Relaxed structures from a DFT study of the step B2H6(g) → BH3* + BH3(g) (at the two atoms of one dimer (bare Si and bare Si)) on otherwise H-covered Si0.25Ge0.75(001)-2×1

They can include metastable forms, forms that only their symmetry keeps from distorting, and reference structures, such as a clean host or a free molecule. Many lattices were held, and may come from another functional. Learned potentials proposed many of the starting structures, and made any amorphous part.

A slab (1 B, 83 Ge, 49 H and 29 Si atoms), relaxed in r2SCAN+rVV10 with the first 64 atoms held:
162
Lattice="15.8444 0 0 0 15.8444 0 0 0 22" pbc="T T F"
H 1.981 0.81 4.75
H 5.942 0.81 4.75
H 9.903 0.81 4.75
H 13.864 0.81 4.75
H 1.981 3.152 4.75
H 5.942 3.152 4.75
H 9.903 3.152 4.75
H 13.864 3.152 4.75
H 1.981 4.771 4.75
H 5.942 4.809 4.782
H 9.903 4.771 4.75
H 13.864 4.771 4.75
H 1.981 7.113 4.75
H 5.942 7.075 4.782
H 9.903 7.113 4.75
H 13.864 7.113 4.75
H 1.981 8.732 4.75
H 5.942 8.732 4.75
H 9.903 8.732 4.75
H 13.864 8.77 4.782
H 13.864 11.036 4.782
H 1.981 11.074 4.75
H 5.942 11.074 4.75
H 9.903 11.074 4.75
H 1.981 12.731 4.782
H 5.942 12.731 4.782
H 9.903 12.693 4.75
H 13.864 12.693 4.75
H 1.981 14.997 4.782
H 5.942 14.997 4.782
H 9.903 15.035 4.75
H 13.864 15.035 4.75
Ge 1.981 1.981 5.75
Ge 5.942 1.981 5.75
Ge 9.903 1.981 5.75
Ge 13.864 1.981 5.75
Ge 1.981 5.942 5.75
Si 5.942 5.942 5.75
Ge 9.903 5.942 5.75
Ge 13.864 5.942 5.75
Ge 1.981 9.903 5.75
Ge 5.942 9.903 5.75
Ge 9.903 9.903 5.75
Si 13.864 9.903 5.75
Si 1.981 13.864 5.75
Si 5.942 13.864 5.75
Ge 9.903 13.864 5.75
Ge 13.864 13.864 5.75
Ge 0 1.981 7.151
Ge 3.961 1.981 7.151
Si 7.922 1.981 7.151
Ge 11.883 1.981 7.151
Ge 0 5.942 7.151
Si 3.961 5.942 7.151
Ge 7.922 5.942 7.151
Ge 11.883 5.942 7.151
Ge 0 9.903 7.151
Ge 3.961 9.903 7.151
Ge 7.922 9.903 7.151
Si 11.883 9.903 7.151
Ge 0 13.864 7.151
Ge 3.961 13.864 7.151
Si 7.922 13.864 7.151
Ge 11.883 13.864 7.151
Si 7.89 0 8.471
Si 15.811 0.004 8.548
Ge 7.88 3.932 8.537
Ge 3.995 3.992 8.536
Ge 11.916 7.948 8.548
Ge 7.896 11.911 8.537
Si 11.92 11.858 8.489
Si 15.84 11.879 8.53
Ge 3.956 0.001 8.572
Ge 11.939 0 8.581
Ge 11.923 3.96 8.568
Ge 15.803 3.961 8.567
Ge 0.001 7.923 8.579
Ge 3.967 7.895 8.552
Ge 7.906 7.922 8.575
Ge 3.949 11.88 8.575
Ge 9.947 11.889 9.843
Si 1.932 15.831 9.833
Ge 9.856 15.812 9.844
Ge 9.891 3.948 9.868
Ge 1.984 3.976 9.879
Si 1.992 7.955 9.886
Ge 9.917 7.953 9.93
Si 1.933 11.855 9.854
Ge 13.867 11.884 9.949
Si 13.908 0.029 10.006
Ge 5.94 7.914 10.047
Ge 5.936 11.895 10.039
Ge 5.977 15.841 10.001
Ge 13.864 3.934 10.089
Ge 5.939 3.96 10.055
Ge 13.87 7.919 10.052
Ge 1.979 1.941 11.199
Ge 9.882 1.957 11.228
Ge 1.973 5.99 11.235
Si 1.979 9.912 11.167
Si 9.921 9.951 11.218
Ge 1.984 13.852 11.169
Si 9.878 13.852 11.192
Ge 9.93 5.919 11.259
Ge 13.863 13.89 11.411
Si 13.867 1.927 11.452
Ge 5.915 1.965 11.506
Ge 5.955 5.943 11.528
Ge 13.895 5.942 11.544
Ge 5.946 9.905 11.492
Ge 13.862 9.931 11.478
Ge 5.961 13.875 11.51
Ge 0.075 1.975 12.741
Si 3.816 1.951 12.736
Ge 11.803 1.954 12.741
Ge 0.149 9.876 12.728
Ge 3.811 9.914 12.727
Ge 0.103 13.856 12.744
Si 3.835 13.88 12.708
Si 8.085 13.856 12.719
Ge 11.746 13.872 12.694
Ge 8.022 1.937 12.818
Ge 3.846 5.942 12.811
Ge 8.057 5.907 12.844
Si 0.14 5.977 12.779
Ge 11.79 5.955 12.847
Ge 11.747 9.917 12.768
Ge 8.073 9.985 12.761
Si 8.854 7.96 13.782
Ge 3.21 3.901 14.003
Ge 0.713 3.983 13.992
Si 0.721 7.908 13.986
Ge 3.167 7.944 14.046
Si 11.188 7.953 14.018
Ge 0.752 11.873 14.012
Ge 3.241 11.934 13.979
Ge 11.12 11.919 14.023
Si 8.676 11.959 13.992
Ge 0.737 15.841 14.022
Ge 3.236 15.83 13.976
Si 8.667 15.773 13.973
Ge 11.116 15.825 14.009
Ge 8.707 3.909 14.114
Ge 11.203 3.923 14.071
H 0.171 3.965 15.44
H 0.166 7.952 15.37
H 8.67 8.003 15.376
H 3.819 11.926 15.412
H 8.113 11.969 15.372
H 8.135 15.712 15.366
H 3.802 15.809 15.414
H 3.742 3.867 15.454
H 11.758 3.86 15.512
H 3.707 8.012 15.492
H 0.205 11.854 15.458
H 11.676 11.969 15.462
H 0.211 15.831 15.475
H 11.665 15.787 15.453
H 8.173 3.919 15.564
B 10.065 8.003 15.713
H 10.045 6.979 16.337
H 10.056 9.056 16.286

A slab (1 B, 83 Ge, 49 H and 29 Si atoms), relaxed in rev-vdW-DF2 with the first 64 atoms held:
162
Lattice="15.8444 0 0 0 15.8444 0 0 0 22" pbc="T T F"
H 1.981 0.81 4.75
H 5.942 0.81 4.75
H 9.903 0.81 4.75
H 13.864 0.81 4.75
H 1.981 3.152 4.75
H 5.942 3.152 4.75
H 9.903 3.152 4.75
H 13.864 3.152 4.75
H 1.981 4.771 4.75
H 5.942 4.809 4.782
H 9.903 4.771 4.75
H 13.864 4.771 4.75
H 1.981 7.113 4.75
H 5.942 7.075 4.782
H 9.903 7.113 4.75
H 13.864 7.113 4.75
H 1.981 8.732 4.75
H 5.942 8.732 4.75
H 9.903 8.732 4.75
H 13.864 8.77 4.782
H 13.864 11.036 4.782
H 1.981 11.074 4.75
H 5.942 11.074 4.75
H 9.903 11.074 4.75
H 1.981 12.731 4.782
H 5.942 12.731 4.782
H 9.903 12.693 4.75
H 13.864 12.693 4.75
H 1.981 14.997 4.782
H 5.942 14.997 4.782
H 9.903 15.035 4.75
H 13.864 15.035 4.75
Ge 1.981 1.981 5.75
Ge 5.942 1.981 5.75
Ge 9.903 1.981 5.75
Ge 13.864 1.981 5.75
Ge 1.981 5.942 5.75
Si 5.942 5.942 5.75
Ge 9.903 5.942 5.75
Ge 13.864 5.942 5.75
Ge 1.981 9.903 5.75
Ge 5.942 9.903 5.75
Ge 9.903 9.903 5.75
Si 13.864 9.903 5.75
Si 1.981 13.864 5.75
Si 5.942 13.864 5.75
Ge 9.903 13.864 5.75
Ge 13.864 13.864 5.75
Ge 0 1.981 7.151
Ge 3.961 1.981 7.151
Si 7.922 1.981 7.151
Ge 11.883 1.981 7.151
Ge 0 5.942 7.151
Si 3.961 5.942 7.151
Ge 7.922 5.942 7.151
Ge 11.883 5.942 7.151
Ge 0 9.903 7.151
Ge 3.961 9.903 7.151
Ge 7.922 9.903 7.151
Si 11.883 9.903 7.151
Ge 0 13.864 7.151
Ge 3.961 13.864 7.151
Si 7.922 13.864 7.151
Ge 11.883 13.864 7.151
Si 7.893 0 8.483
Si 11.92 11.851 8.506
Ge 3.951 0 8.613
Ge 11.943 0 8.625
Si 15.815 0.004 8.58
Ge 7.876 3.926 8.57
Ge 3.994 3.999 8.569
Ge 11.924 3.96 8.607
Ge 15.803 3.961 8.608
Ge 0.008 7.924 8.621
Ge 3.958 7.888 8.586
Ge 7.91 7.921 8.615
Ge 11.912 7.954 8.583
Si 0.006 11.878 8.558
Ge 3.938 11.879 8.615
Ge 7.899 11.917 8.572
Ge 9.888 3.949 9.939
Si 1.922 11.849 9.922
Ge 9.96 11.891 9.906
Si 1.922 15.825 9.896
Ge 9.843 15.806 9.908
Ge 1.986 3.979 9.957
Si 1.994 7.962 9.962
Ge 9.917 7.959 10.015
Ge 13.869 11.883 9.984
Si 13.922 0.034 10.055
Ge 5.937 3.96 10.123
Ge 5.937 7.911 10.107
Ge 13.869 7.92 10.116
Ge 5.935 11.899 10.102
Ge 5.992 15.838 10.052
Ge 13.864 3.928 10.164
Ge 1.975 1.927 11.3
Ge 9.871 1.953 11.334
Ge 1.975 6.001 11.345
Si 1.98 9.915 11.259
Si 9.921 9.963 11.321
Ge 1.982 13.848 11.264
Si 9.872 13.849 11.287
Ge 9.932 5.916 11.377
Si 13.867 1.91 11.529
Ge 13.864 13.893 11.475
Ge 5.91 1.958 11.599
Ge 5.96 5.946 11.63
Ge 13.9 5.944 11.644
Ge 5.949 9.903 11.582
Ge 13.859 9.942 11.563
Ge 5.968 13.879 11.606
Ge 0.148 9.87 12.843
Ge 3.81 9.916 12.849
Si 3.841 13.883 12.82
Si 8.091 13.853 12.836
Ge 11.75 13.873 12.8
Si 3.816 1.94 12.856
Ge 11.816 1.946 12.857
Ge 0.055 1.971 12.865
Si 0.137 5.985 12.907
Ge 11.747 9.915 12.893
Ge 8.075 9.999 12.89
Ge 0.09 13.853 12.869
Ge 8.009 1.932 12.961
Ge 3.854 5.941 12.955
Ge 8.055 5.902 12.998
Ge 11.803 5.964 12.992
Si 8.887 7.969 13.915
Ge 0.687 3.988 14.148
Si 0.698 7.905 14.139
Ge 3.259 11.947 14.135
Si 8.667 11.977 14.146
Ge 3.249 15.823 14.13
Si 8.657 15.756 14.123
Ge 3.213 3.883 14.16
Ge 11.237 3.915 14.241
Ge 3.16 7.95 14.216
Si 11.232 7.963 14.206
Ge 0.741 11.868 14.175
Ge 11.127 11.926 14.181
Ge 0.721 15.84 14.19
Ge 11.122 15.819 14.167
Ge 8.712 3.898 14.305
H 0.106 7.958 15.521
H 8.676 8.024 15.528
H 8.072 11.993 15.527
H 8.101 15.675 15.52
H 3.769 3.831 15.626
H 0.114 3.971 15.608
H 0.166 11.844 15.634
H 3.877 11.943 15.575
H 11.708 11.99 15.634
H 3.853 15.797 15.576
H 11.696 15.773 15.625
H 11.823 3.834 15.694
H 3.715 8.04 15.68
H 0.173 15.825 15.66
H 8.156 3.91 15.772
B 10.057 8.023 15.882
H 10.051 6.993 16.51
H 10.065 9.087 16.453

A slab (1 B, 83 Ge, 49 H and 29 Si atoms), relaxed in PBEsol with the first 64 atoms held:
162
Lattice="15.8444 0 0 0 15.8444 0 0 0 22" pbc="T T F"
H 1.981 0.81 4.75
H 5.942 0.81 4.75
H 9.903 0.81 4.75
H 13.864 0.81 4.75
H 1.981 3.152 4.75
H 5.942 3.152 4.75
H 9.903 3.152 4.75
H 13.864 3.152 4.75
H 1.981 4.771 4.75
H 5.942 4.809 4.782
H 9.903 4.771 4.75
H 13.864 4.771 4.75
H 1.981 7.113 4.75
H 5.942 7.075 4.782
H 9.903 7.113 4.75
H 13.864 7.113 4.75
H 1.981 8.732 4.75
H 5.942 8.732 4.75
H 9.903 8.732 4.75
H 13.864 8.77 4.782
H 13.864 11.036 4.782
H 1.981 11.074 4.75
H 5.942 11.074 4.75
H 9.903 11.074 4.75
H 1.981 12.731 4.782
H 5.942 12.731 4.782
H 9.903 12.693 4.75
H 13.864 12.693 4.75
H 1.981 14.997 4.782
H 5.942 14.997 4.782
H 9.903 15.035 4.75
H 13.864 15.035 4.75
Ge 1.981 1.981 5.75
Ge 5.942 1.981 5.75
Ge 9.903 1.981 5.75
Ge 13.864 1.981 5.75
Ge 1.981 5.942 5.75
Si 5.942 5.942 5.75
Ge 9.903 5.942 5.75
Ge 13.864 5.942 5.75
Ge 1.981 9.903 5.75
Ge 5.942 9.903 5.75
Ge 9.903 9.903 5.75
Si 13.864 9.903 5.75
Si 1.981 13.864 5.75
Si 5.942 13.864 5.75
Ge 9.903 13.864 5.75
Ge 13.864 13.864 5.75
Ge 0 1.981 7.151
Ge 3.961 1.981 7.151
Si 7.922 1.981 7.151
Ge 11.883 1.981 7.151
Ge 0 5.942 7.151
Si 3.961 5.942 7.151
Ge 7.922 5.942 7.151
Ge 11.883 5.942 7.151
Ge 0 9.903 7.151
Ge 3.961 9.903 7.151
Ge 7.922 9.903 7.151
Si 11.883 9.903 7.151
Ge 0 13.864 7.151
Ge 3.961 13.864 7.151
Si 7.922 13.864 7.151
Ge 11.883 13.864 7.151
Si 7.888 0 8.47
Ge 7.876 3.93 8.546
Ge 3.996 3.994 8.545
Ge 7.895 11.914 8.547
Si 11.922 11.856 8.491
Si 15.841 11.879 8.535
Ge 3.955 0.001 8.582
Ge 11.941 0 8.593
Si 15.811 0.004 8.553
Ge 11.927 3.96 8.58
Ge 15.801 3.961 8.58
Ge 0.003 7.923 8.593
Ge 3.963 7.892 8.561
Ge 7.906 7.922 8.586
Ge 11.916 7.951 8.56
Ge 3.945 11.879 8.585
Si 1.927 15.827 9.846
Ge 9.89 3.949 9.885
Ge 1.985 3.975 9.902
Si 1.992 7.956 9.909
Si 1.927 11.852 9.869
Ge 9.952 11.89 9.856
Ge 9.849 15.808 9.856
Si 13.915 0.03 10.017
Ge 9.916 7.959 9.956
Ge 13.867 11.885 9.957
Ge 5.982 15.84 10.013
Ge 13.864 3.931 10.113
Ge 5.938 3.96 10.078
Ge 5.937 7.91 10.062
Ge 13.87 7.919 10.073
Ge 5.934 11.898 10.057
Ge 1.977 1.932 11.226
Si 1.978 9.913 11.191
Si 9.917 9.959 11.249
Ge 1.983 13.849 11.191
Si 9.875 13.851 11.215
Ge 9.877 1.954 11.253
Ge 9.927 5.921 11.293
Ge 1.973 5.991 11.268
Ge 13.864 13.893 11.426
Si 13.869 1.919 11.472
Ge 5.91 1.961 11.532
Ge 5.945 9.904 11.512
Ge 13.862 9.936 11.501
Ge 5.961 13.878 11.536
Ge 5.955 5.944 11.56
Ge 13.897 5.942 11.577
Si 3.834 13.882 12.733
Si 8.085 13.855 12.744
Ge 11.745 13.875 12.717
Si 3.813 1.945 12.768
Ge 11.805 1.949 12.765
Ge 0.07 1.973 12.775
Si 0.141 5.979 12.817
Ge 0.15 9.875 12.758
Ge 3.809 9.916 12.755
Ge 11.745 9.919 12.799
Ge 8.069 9.995 12.795
Ge 0.102 13.853 12.776
Ge 8.019 1.935 12.852
Ge 3.845 5.939 12.854
Ge 8.056 5.904 12.89
Ge 11.79 5.959 12.886
Si 8.893 7.966 13.785
Ge 3.206 3.891 14.045
Ge 0.71 3.984 14.033
Si 0.721 7.909 14.022
Ge 3.246 11.941 14.016
Si 8.68 11.97 14.025
Ge 3.234 15.826 14.013
Si 8.668 15.766 14.003
Ge 11.111 15.824 14.046
Ge 11.21 3.918 14.107
Ge 3.161 7.947 14.086
Si 11.218 7.96 14.075
Ge 0.758 11.871 14.053
Ge 11.118 11.924 14.059
Ge 0.737 15.838 14.061
Ge 8.715 3.9 14.16
H 0.158 7.959 15.418
H 8.671 8.018 15.414
H 8.109 11.982 15.417
H 8.13 15.697 15.408
H 3.74 3.849 15.51
H 0.162 3.963 15.493
H 3.7 8.028 15.547
H 0.207 11.851 15.512
H 3.832 11.933 15.46
H 11.674 11.982 15.513
H 0.209 15.825 15.53
H 3.807 15.8 15.463
H 11.663 15.783 15.504
H 11.767 3.846 15.562
H 8.182 3.909 15.626
B 10.026 8.021 15.727
H 10.051 9.086 16.303
H 10.039 6.995 16.369
